Simulation summary

Q: What does r2SCAN+rVV10 with HSE06 band edges give for Bᵢ in cristobalite-like GeSe₂ [I4̄2d] (growth conditions chosen to minimise the dopant's formation energy, B chemical potential -0.11 eV referenced to the element) (remark: a lower state may be missing; an unsure finite-size correction; not checked against measurements)?
A: The formation energy at the VBM for charge state +3 is 0.47 eV.

Q: What does r2SCAN with HSE06 band edges give for interstitial Cr in Cu2O [Pn-3m] (in the growth that favours it most, with chemical potentials relative to the elements of -3.96 eV for Cr) (remark: a lower state may be missing; the guest may have taken a host atom's site; not checked against measurements)?
A: The formation energy at the VBM for charge state +2 is 3.98 eV, the formation energy at the VBM for charge state +1 is 4.49 eV and the defect formation energy at mid-gap is 5.51 eV.

Task: estimate the r2SCAN with HSE06 band edges result for Feᵢ in beta-Ga₂O₃ (growth conditions chosen to minimise the dopant's formation energy, Fe chemical potential 0 eV referenced to the element) (remark: a lower state may be missing; not checked against measurements).
Answer: formation energy at the VBM for charge state +2 -2.93 eV and formation energy at the VBM for charge state +1 0.18 eV

Task: estimate the r2SCAN with HSE06 band edges result for Rh on Mg's site in MgO [Fm-3m] (in the growth that favours it most, with chemical potentials relative to the elements of 0 eV for Rh and -4.43 eV for Mg) (remark: not checked against measurements).
Answer: formation energy at the VBM for charge state +2 -3.31 eV, formation energy at the VBM for charge state +1 -2.40 eV, formation energy at the VBM for charge state 0 1.46 eV, formation energy at the VBM for charge state -1 6.02 eV, formation energy at the VBM for charge state -2 13.28 eV and defect formation energy at mid-gap 0.87 eV